First-principles data

AuSn3 in Pm-3m was studied in GGA-PBE (remark: doubtful), where its N(E) within ~0.2 eV of E_F equals 0.328 states/eV per atom and its average electron speed at the Fermi level equals 10.26 10⁵ m/s.
Within SCAN, hcp Y in P63/mmc is found to have a N(E) within ~0.2 eV of E_F of 1.881 states/eV per atom and an average electron speed at the Fermi level of 2.760 10⁵ m/s.
Within rev-vdW-DF2, kotulskite (PdTe) in P63/mmc (at 1 GPa) is found to have a N(E) within ~0.2 eV of E_F of 0.499 states/eV per atom and an average electron speed at the Fermi level of 5.782 10⁵ m/s.
B2 PdCa was studied in optB86b-vdW, where its N(E) within ~0.2 eV of E_F equals 0.378 states/eV per atom, its average electron speed at the Fermi level equals 6.369 10⁵ m/s, its Hill shear modulus equals 22.31 GPa, its E_Hill equals 59.75 GPa, its c11 equals 80.99 GPa and its c12 equals 52.29 GPa.
RuMo in R-3m was studied in GGA-PBEsol, where its N(E) within ~0.2 eV of E_F equals 1.004 states/eV per atom, its average electron speed at the Fermi level equals 5.741 10⁵ m/s, its direction-averaged Drude plasma frequency equals 8.763 eV, its ħω_p,ab equals 9.310 eV, its Drude plasma energy ħω_p along the c axis equals 7.551 eV and its mean ρ_0 × λ over crystal directions equals 4.623 10⁻¹⁶ Ω m².
Within GGA-PBEsol, VZr2N3 in I4/mmm (remark: not the ground state) is found to have a N(E) within ~0.2 eV of E_F of 0.548 states/eV per atom, a degree of spin polarisation around E_F of 34.81 %, a maximum local spin moment of 1.075 Bohr magnetons, a Hill shear modulus of 144.4 GPa, an E_Hill of 363.4 GPa and a c11 of 451.7 GPa.
Within LAK, A15 Nb3Ga (lattice fixed to that of Nb3Sn) is found to have a N(E) within ~0.2 eV of E_F of 1.547 states/eV per atom.
CaZn2Sb2 in P-3m1 was studied in rev-vdW-DF2 (remark: doubtful), where its N(E) within ~0.2 eV of E_F equals 0.048 states/eV per atom.